Compound; Case; Method; Remark; net Bader charge of the reacting Rh atom at the TS [e]; net Bader charge of the reacting C atom at the TS [e]; net Bader charge of the reacting H atom at the TS [e]
bare (111) face of rhodium; "reaction Hf(NMe2)4 → C8H23HfN4* + H* (by C-H scission; Hf(NMe2)4 = tetrakis(dimethylamido)hafnium) at a full inhibitor layer of (dimethylamino)trimethylsilane (bound by SiMe3(NMe2) → SiC5H14N* + ½ H2; 2.0 per nm²), less one molecule per cell,, 0.99 nm² periodic slab model"; r2SCAN+rVV10; r2SCAN+rVV10's magnetism here may be an artefact; 0.01; 0.29; 0.00